DFT results

crystal, system, method, remark, log10(kf/s⁻¹) at 250 °C
amorphous TiO2 surface with an OH density of 4.1 nm⁻², "reaction C4H9S* → C4H8 + S* + H* at a full inhibitor layer of butanethiol (bound by BuSH + OH* → C4H9S* + H2O; 2.7 per nm²), 1.46 nm² cell", transition-state theory on ωB97M-V//r2SCAN+rVV10, r2SCAN+rVV10 missed its lab check on layers' densities and losses; one patch of a glass that a learned potential made; with estimated vibrations, -10.6
"TiN (100), bare", "reaction CHO2* → CHO* + O* at a full inhibitor layer of HCOOH (bound by HCOOH → CHO2* + ½ H2; 5.6 per nm²), 1.78 nm² cell", transition-state theory on rev-vdW-DF2//r2SCAN+rVV10, r2SCAN+rVV10 missed its lab check on layers' densities and losses; with estimated vibrations, -9.8
bare (0001) face of ruthenium, "reaction C5H9O2* → C5H9O* + O* at a full inhibitor layer of pivalic acid (bound by tBuCOOH → C5H9O2* + ½ H2; 3.8 per nm²), 1.57 nm² cell", transition-state theory on optB88-vdW//r2SCAN+rVV10, r2SCAN+rVV10 missed its lab check on layers' densities and losses, 4.4
a-Si3N4 slab terminated by NH2 (4.3 nm⁻²) and NH (4.3 nm⁻²), "reaction C7H5O2* + H* → C6H6 + CO2* at a full inhibitor layer of benzoic acid (bound by PhCOOH + NH2* → C7H5O2* + NH3; 4.3 per nm²), 1.16 nm² cell", transition-state theory on optB88-vdW//r2SCAN+rVV10, r2SCAN+rVV10 missed its lab check on layers' densities and losses; its edge-sharing tetrahedra may be unusually reactive; one patch of a glass that a learned potential made; the slab has a lower form; with estimated vibrations, -21.5